DFT results

## ferroelectric LiNbO<sub>3</sub>, rhodium-on-niobium substitution
DD-RSH-CAM results
distance from the Rh atom to its nearest neighbour, O (charge +3): 1.85 Å
displacement of the Rh atom from the lattice site (charge +3): 0.25 Å
distance from the Rh atom to its nearest neighbour, O (charge +2): 1.84 Å
displacement of the Rh atom from the lattice site (charge +2): 0.27 Å
distance from the Rh atom to its nearest neighbour, O (charge +1): 1.92 Å
displacement of the Rh atom from the lattice site (charge +1): 0.21 Å